First-principles data

| compound | symmetry | system | method | remark | result |
|---|---|---|---|---|---|
| CH3 adsorbed on Si-terminated C54-TiSi2(111) precovered with 4.4 CH3CH(CH3)O per nm² | - | 1.36 nm² cell | rev-vdW-DF2 | the surface itself rearranges; the layer rearranges into a higher form than its reference, and a lower one may exist; an adsorbed state may be short-lived; the layer has a lower arrangement that the search missed; the search may have missed a lower arrangement of the layer | q_ads (Bader) -0.68 e; work-function difference between the surface with and without the adsorbate -0.13 eV; highest adsorbate normal-mode frequency (harmonic approximation) 3053 cm^-1 |
| ZrN (100) surface, bare before adsorption, with 9.5 × 10¹⁴ F atoms/cm² adsorbed | - | 0.84 nm² cell | rev-vdW-DF2//r2SCAN+rVV10 | a rebuilt layer, which a real surface needn't reach | E_vac − E_F 5.57 eV; modification-induced work function change, ΔΦ 2.85 eV |
| slab of Pca2_1 Hf₀.₅Zr₀.₅O₂(111) in contact on both sides with the (111) surface of short-circuited platinum electrodes | - | 6 cation planes thick, ordered alloy, fcc Pt strained to fit the film, abrupt single-domain model, polarization counted from cubic fluorite, with Ta in place of all the outermost cations and 1/2 O added for each outermost cation at its top interface | RPBE on r2SCAN+rVV10 geometries | not checked against measurements; an electrode reconstructed | difference in electron barrier height averaged over both contacts (upward minus downward polarisation) 0.07 eV; energy difference between polarization states (up minus down) 0.00 J m⁻² |
| GaN (gallium(III) nitride) | P6₃mc, No. 186 | (101̄0) cleavage through a layer of interstitial H, wurtzite structure, 12.09 H per nm² or 2 per primitive cell of the plane, neutral cell, cut between atomic planes 1.84 Å apart, with Ga and N outermost on both sides | DFT (r2SCAN) | the guests' form in the crystal is probably only metastable | rigid decohesion energy at an opening of 0.25 Å 0.093 J m⁻²; rigid decohesion energy at an opening of 0.45 Å 0.252 J m⁻²; rigid decohesion energy at an opening of 0.65 Å 0.448 J m⁻²; rigid decohesion energy at an opening of 0.85 Å 0.659 J m⁻²; rigid decohesion energy at an opening of 0.9 Å 0.714 J m⁻²; rigid decohesion energy at an opening of 1.4 Å 1.168 J m⁻² |
| reaction Ti(CH₃CH(CH₃)O)* → Ti* + CH₃CH(CH₃)O* on Si/Ti-terminated Ti₅Si₃(0001) | - | - | rev-vdW-DF2 | this method puts whole depositions too far uphill; the program warned about an electronic state | reaction energy with each species adsorbed separately -0.49 eV |
| decomposition step of surface-bound cyclic CH₂CH₂CH₂CH₂CH₂ to cyclic CH₂CH₂CH₂CH₂CH plus adsorbed H on Al/Ru-terminated RuAl(110) | - | - | rev-vdW-DF2 | this method missed its lab check | activation energy from the adsorbed reactant 0.69 eV; E_a,app (from the gas-phase reactant) -0.04 eV |
| CH₂CH₂I adsorbed on the (111) face of iridium after preadsorption of 1.9 C5H4CH3 groups per nm² | - | 1.61 nm² cell | r2SCAN+rVV10//rev-vdW-DF2 | the same calculation in rev-vdW-DF2 missed its lab check on clean surfaces | ΔE_f (vs. CH₄(g), HI(g), H₂(g)) 0.63 eV |
| InGaZnO4 | P2/m | technetium atom occupying a gallium lattice site, Ga and Zn ordered in rows, charge +1, spin 3/2, about Cs symmetry | r2SCAN on HSE06 geometries | - | total gallium spin population 0.04 electrons; total indium spin population 0.02 electrons; total oxygen spin population 0.65 electrons; total technetium spin population 2.26 electrons; total zinc spin population 0.03 electrons |
| monoclinic gallium(III) oxide | - | Na at the Ga position (NaGa), on the Ga site with 6 O neighbours at a mean 2.00 Å, net spin 2 μB at charge +2 and 1 μB at charge +1 | HISS | such values missed their lab check | lattice relaxation energy in charge state +2, starting from the relaxed structure of charge state +1 1.24 eV; Huang–Rhys factor in charge state +2, starting from the geometry of charge state +1 31; 1D effective phonon energy ħΩ, charge +2, +2/+1 CCD 35 meV; lattice relaxation energy in charge state +1, starting from the relaxed structure of charge state +2 1.39 eV; Huang–Rhys factor in charge state +1, starting from the geometry of charge state +2 31; 1D effective phonon energy ħΩ, charge +1, +2/+1 CCD 40 meV |
| aminated m-HfO₂(001) with 3.8 bridging NH₂/nm² and 3.8 bridging OH/nm² | - | O atom (in C6O6W; bonded to C, and to 2 Hf of the surface) of reacted W(CO)6 (turned into C6H2NO6W (with NH2 from the slab, on Hf)), coverage 0.95 per nm² | r2SCAN on r2SCAN+rVV10 geometries | the surface is metastable, as it has a lower form; other products may be lower | Bader charge on O in the ground state -1.28 e; final-state partial charge on O from Bader analysis, including the charge of the core hole -0.77 e; core-hole-induced increase in the adsorbate's Bader electron count (overestimates CT) 0.30 |
| ZnO (zinc(II) oxide) | - | Os at the Zn position (OsZn), net spin 1 μB at charge +3 and 0 μB at charge +2 | DFT (r2SCAN) | such energies were too low in their lab check | vertical optical emission energy, conduction band to defect, charge +3 before capture 0.25 eV; vertical photoionization energy for hole emission from charge state +3 1.01 eV |
| hydroxylated (1̄11) face of monoclinic-phase ZrO₂ bearing 4.5 bridging OH groups per square nanometer | - | C atom (in C9H24HfN3; bonded to 3 H and N; one of 3 alike) of the adsorbed product of the step O-H* + Hf(NEtMe)4 → O-Hf(NEtMe)3* + HNEtMe, coverage 0.75 per nm² | HSE06 ΔSCF on r2SCAN+rVV10 geometries | not checked against measurements; the product may have lower forms | C 1s CLS referenced to C bonded to 3 H and N in free Hf(NMeEt)4, average of 4 like atoms -0.51 eV |
| reaction Rh(hfac)(CO)2(g) + 3/8 Al(CH3)3(g) → Rh(s) + 3/8 Al(hfac)(CH3)2(g) + 1/2 Hhfac(g) + 3/8 CH2CF2(g) + 9/4 CO(g) | - | Hhfac: hexafluoroacetylacetone (enol), hfac: hexafluoroacetylacetonate | ωB97M-V with measured sublimation enthalpies | this method missed its lab check | reaction enthalpy ΔH at T = 298 K -0.17 eV |
| interstitial O in amorphous In-Ga-Zn oxide (In:Ga:Zn = 1:1:4) | - | mean over sites | HSE06 (relaxed in HSE06) + transition-state theory with r2SCAN prefactors | a learned potential made the glass; not checked against measurements; it may sooner change its charge at some sites; a lower hop is often missed | log10(rate/s⁻¹) of the lowest-barrier onward hop of the spare oxide ion, q = -2, T = 100 °C 2.9; log10(rate/s⁻¹) of the lowest-barrier onward hop of the spare oxide ion, q = -2, T = 250 °C 5.7; log10(rate/s⁻¹) of the lowest-barrier onward hop of the spare oxide ion, q = -2, T = 400 °C 7.3 |
| Si (silicon) | - | Pt-Te pair (PtSi–TeSi), net spin 1 μB at charge +1 and 0 μB at charge 0 | hybrid DFT (HSE06) | the spin is unsure; such energies were too low in their lab check | vertical optical emission energy, conduction band to defect, charge +1 before capture 0.36 eV; E_abs for electron photoemission to the conduction band from q = 0 (vertical) 0.71 eV; photon energy of vertical emission on hole capture at charge 0, if radiative 0.43 eV; vertical photoionization energy for hole emission from charge state +1 0.78 eV |
| Mo₃Si (trimolybdenum silicide) | Pm3̄n, No. 223 | In diffusing by the vacancy mechanism, on Mo's site, paired with a vacancy of Mo | PBEsol on r2SCAN geometries | not checked against measurements; an upper bound; activation energies built on it missed their lab check | barrier to long-range 3D migration 3.50 eV; maximum saddle-point energy of the dopant-moving jumps, with the lowest dopant–vacancy pair as zero 3.11 eV |
| amorphous In-Ga-Zn oxide (In:Ga:Zn = 2:1:1) | - | H atom (neighbours Ga at 1.63 Å (which has 4 O), Zn at 1.91 Å (4 O); nearest O at 2.35 and 2.44 Å) at an O vacancy with one H 3.2 Å away (charge 0; as H on metal; the missing O was bonded to 2 Ga and 1 Zn; the metals nearest to the vacant site are Ga at 1.8 Å, In at 1.9 Å, Zn at 1.9 Å, Ga at 3.2 Å and Ga at 3.3 Å) | DFT (r2SCAN) | not checked against measurements; a learned potential made the glass; this form is never the stable one in HSE06 | isotropic hyperfine constant A_iso of ¹H 7.4 MHz; principal ¹H hyperfine coupling constant of least magnitude 6.0 MHz; ¹H A-tensor principal value (middle by absolute value) 6.7 MHz; largest-magnitude principal value of the ¹H hyperfine tensor 9.5 MHz |
| silicon dangling bond backed by one germanium, one oxygen and one silicon atom near the interface of HfO₂/SiO₂ on Si₀.₇₅Ge₀.₂₅(001) strained to the silicon lattice | - | 0.6 Å into the Si0.75Ge0.25 from interface 1, the upper (001) face of Si0.75Ge0.25 against SiO2, total charge 0, reaction: Si• + H2O → Si-OH + H | hybrid DFT (HSE06) | one path at one site in one model; the released atom ends up bonded, not free; an end point may not be fully relaxed; the path dips below its end; the products have a lower arrangement; not checked against measurements | energy of the reaction-path end point relative to the neutral dangling bond and H₂O at infinite separation -0.07 eV |
| amorphous Ga-Zn oxide (Ga:Zn = 5:1) | - | Zn atom (bonded to 4 O at 1.91 to 2.04 Å), defect-free, quenched sample 4 | r2SCAN with semicore states | such values missed their lab check; a learned potential made the glass | zinc-67 quadrupolar coupling C_Q 39.0 MHz |
| hydroxylated hexagonal La2O3(0001), with 10.0 OH per nm² | - | surface O atom (bonded to 3 La, and to Al of the adsorbate; 0.4 Å below the adsorbate-free surface's top heavy atom) beside the adsorbed product of the step O-H* + O-AlMe2* → (O)2AlMe* + CH4 (earlier: AlMe3 monomer binds at O-H and loses Me as CH4), coverage 0.83 per nm² | r2SCAN on r2SCAN+rVV10 geometries | one of several forms of this termination; the surface is metastable, as it has a lower form; the product may have lower forms; a little less sure, as it converged slowly | final-state partial charge on O from Bader analysis, including the charge of the core hole -0.90 e |
| amorphous In-Ga-O with In:Ga = 3:1 | - | O atom (bonded to 3 In; 2.28 Å from the defect) at an O vacancy holding two H (charge 0; as two H on metals; the missing O was bonded to 2 In and 2 Ga; nearest metals Ga at 1.8 Å, In at 2.3 Å, Ga at 2.5 Å, In at 2.6 Å and Ga at 3.5 Å) | HSE06 on r2SCAN geometries | such values missed their lab check; a learned potential made the glass | ¹⁷O QCC (C_Q) 6.55 MHz |
| nitrided 4H-SiC/SiO₂ stack with (0001) and (000-1) interfaces | - | O atom (bonded to 2 Si at 1.62 to 1.68 Å with an angle of 118°; 3.1 Å from the defect's centre; 4.0 Å into the amorphous SiO2 from the interface at the Si face (0001) of 4H-SiC) at interstitial H (charge +1; 1.4 Å into the amorphous SiO2 from the interface at the Si face (0001) of 4H-SiC) in a stack | r2SCAN ΔSCF on HSE06 geometries | atoms' shifts narrowly missed their lab check; one small model of the interface | ΔE_B(O 1s) referenced to the average line position inside the a-SiO₂ layer without the defect 0.76 eV |
| AlSb (aluminum antimonide) | - | Au at the Al position (AuAl) | DD-RSH-CAM | may be too deep | emission FWHM at 300 K for electron capture in charge state -1 0.21 eV |
| (Y, W) co-doped monoclinic HfO₂ (P21/c) with 6.25% Y and 3.12% W on the cation sites | - | stress-free, one quasi-random Hf29Y2WO64 cell | DFT-PBEsol | not checked against measurements | shortest cell edge in the pseudocubic setting 5.110 Å; b_pc (a_pc ≤ b_pc ≤ c_pc) 5.188 Å; longest edge of the pseudocubic cell 5.281 Å |
| GaAs (gallium(III) arsenide) | - | Hf at the Ga position (HfGa), charge 0, spin 1/2, about D2 symmetry, nucleus: Ga with 4 As at 2.45 to 2.46 Å, 4.04 Å from the atom with the most spin, mean of 4 alike | hybrid DFT (HSE06) | - | spin density integrated over the atom's Voronoi cell 0.011 electrons; s-projected spin magnetization within the atom's PAW sphere 0.006 electrons; PAW-sphere p spin population of the atom 0.004 electrons |
| diamond(111), with one H on each top C atom, after replacing 9.1 H per nm² by F | - | reaction H(surface) + HF(g) → F(surface) + H2(g), 0.88 nm² cell | r2SCAN+rVV10 | this method missed its lab check on metals | cumulative average reaction energy up to this coverage, starting from zero 0.79 eV; coverage-averaged reaction energy, 4.6 nm⁻² → this coverage 0.94 eV |
| N dangling bond (backed by two Si) with added H near the interface of Si₃N₄ on the polar faces of Al₀.₂₅Ga₀.₇₅N | - | 3.4 Å into the amorphous Si3N4 from interface 2, the N face, (000-1), of Al0.25Ga0.75N against Si3N4 | DFT (r2SCAN) | one site in one model; this method missed its lab check | N-H bond distance, charge state 0 1.028 Å; nitrogen–hydrogen harmonic stretching wavenumber, charge state 0 3165 cm^-1; fundamental N-H stretch frequency (anharmonic), charge state 0 2905 cm^-1; N-D stretch frequency in the harmonic approximation, charge state 0 2313 cm^-1; anharmonic N-D stretch wavenumber at charge state 0 2175 cm^-1 |
| alpha-aluminum oxide | R3̄c, No. 167 | vanadium at the Al position, in its lowest form at each charge | hybrid DFT (HSE06) | not checked against measurements | charge-state -1 relaxation volume, Fermi level pinned to the valence band edge 7.2 Å³; V_rel (q = -1, E_F = CBM) -1.0 Å³ |
| a-In–Ga–Zn–O with cation ratio In:Ga:Zn = 1:4:1 | - | O atom (bonded to 2 In and 2 Zn; to 2 In and 1 Zn without the defect; 2.82 Å from the defect) at interstitial H (charge -1; as a hydroxyl; nearest metals Zn at 2.4 Å, Ga at 2.5 Å, Zn at 2.6 Å, Ga at 2.6 Å and In at 3.1 Å) | HSE06 on r2SCAN geometries | such values missed their lab check; a learned potential made the glass; metals trap two of the electrons, and in HSE06 such forms are almost never as stable as charge +1; includes a lasting rearrangement of the glass | ¹⁷O QCC (C_Q) 3.78 MHz |
| dissociation of adsorbed AlHCl into AlCl* and H* on Al-terminated Ni₂Al₃(101̄1) | - | - | harmonic transition-state theory on rev-vdW-DF2 | this method missed its lab check on barriers | log10 k_f(200 °C) in s⁻¹ 9.4; log10 k_f(300 °C) in s⁻¹ 10.1; log10 k_f(400 °C) in s⁻¹ 10.5; log10 of the reverse reaction rate per site in s⁻¹ at unit coverages and 300 °C 8.2 |
| gas-phase proton-transfer reaction MoO(NH₂)Cl₃ + NH₃ → MoO(NH₂)₂Cl₂ + HCl | - | - | PBE0-D3(BJ)//ωB97X-D3(BJ) | the same calculation in ωB97M-V missed its lab check on transition metals' reaction enthalpies | heat of reaction ΔH at 298 K 20.0 kJ mol⁻¹ |
| a-In–Ga–Zn–O with cation ratio In:Ga:Zn = 5:1:6 | - | O atom (bonded to 1 Ga and 2 Zn; 3.67 Å from the defect) at interstitial H (charge +1; as a hydroxyl; nearest metals Zn at 2.4 Å, Ga at 2.5 Å, In at 2.7 Å, In at 2.7 Å and In at 3.0 Å) | LAK on r2SCAN geometries | such values missed their lab check; a learned potential made the glass; includes a lasting rearrangement of the glass | ¹⁷O QCC (C_Q) 3.29 MHz |